First-principles data

As(Zr) in monoclinic zirconium(IV) oxide in P2_1/c (charge -2, spin 1/2, about C1 symmetry, nucleus: O with 3 Zr at 2.06 to 2.16 Å, 2.97 Å from the atom with the most spin) was studied in r2SCAN on HSE06 geometries (remark: this charge is never the stable one; in a test radical the isotropic part was over 25% off the all-electron value), where its isotropic ¹⁷O hyperfine constant A_iso equals -13.2 MHz and its ¹⁷O dipolar hyperfine coupling T (A∥ = a_iso + 2T) equals -1.79 MHz.

Within ωB97X-D3(BJ), gaseous BMeI2 (name: diiodo(methyl)borane) is found to have a ZPE of 1.131 eV, an ω_min (harmonic) of 62 cm-1 and a highest vibrational frequency in the harmonic approximation of 3164 cm-1.

Within LAK on r2SCAN geometries, an O atom (bonded to 1 Ga and 2 Zn; 3.14 Å from the defect) at an O vacancy holding one H (charge +1; as H on metal; the missing O was bonded to 2 Ga and 1 Zn; nearest metals Ga at 1.8 Å, Ga at 2.1 Å, Ga at 3.2 Å, Zn at 3.4 Å and Zn at 3.4 Å) in amorphous InGaZnO_x (In/Ga/Zn molar ratio 1/1/2) (remark: such values missed their lab check; a learned potential made the glass; includes a lasting rearrangement of the glass) is found to have a ¹⁷O QCC (C_Q) of 5.54 MHz.

Si-terminated hexagonal MoSi2(10-11) with an adsorbed layer of N(CH3)2 (lateral cell area: 1.07 nm²) was studied in RPBE//rev-vdW-DF2 (remark: not checked against measurements), where its adlayer energy of formation normalized per adsorbate, 0.9 adsorbates per nm², reference gases CH4, NH3 and H2 equals 1.94 eV, its adlayer energy of formation normalized per adsorbate, 1.9 adsorbates per nm², reference gases CH4, NH3 and H2 equals 2.14 eV and its adlayer energy of formation normalized per adsorbate, 2.8 adsorbates per nm², reference gases CH4, NH3 and H2 equals 2.25 eV.